First-principles data

LAK predicts that KNaZn2F6 (space group Fm-3m) (+3% uniaxial strain along [001], other dimensions held) has a mean electron mass of 0.46 electron masses.